Calculated properties

[rMGGAC] orthorhombic Cu2CdPbS2Se2 (Fmm2, no. 42): density of states within about 0.2 eV of the Fermi energy = 0.176 states/eV per atom
[rVV10] trigonal TaWS2Se2 (P3m1, no. 156), +1% biaxial strain parallel to (0001): density of states within about 0.2 eV of the Fermi energy = 0.470 states/eV per atom, strain energy Es = 2.795 meV per atom, average in-plane normal stress (+ tensile, − compressive) = 2.163 GPa
[r2SCAN] SrAu2Ga (C2/m), on the lattice of SrCu2Ga: density of states within about 0.2 eV of the Fermi energy = 0.462 states/eV per atom, mean Fermi velocity ⟨vF⟩ = 7.688 10⁵ m/s
[LDA] 3R-tantalum(IV) sulfide, -2% [0001] uniaxial strain: density of states within about 0.2 eV of the Fermi energy = 0.761 states/eV per atom, mean Fermi velocity ⟨vF⟩ = 2.873 10⁵ m/s, strain energy Es = 1.459 meV per atom, uniaxial stress σ (positive in tension) = -1.256 GPa